Computed values

According to DD-RSH-CAM, Bi replacing Al in cubic ordered In0.25Al0.75As [P-43m] (alloy with an ordered atomic arrangement) has a closest bismuth–arsenic distance, charge state +2 of 2.68 angstrom and an off-center displacement of Bi (charge state +2) of 0.00 angstrom.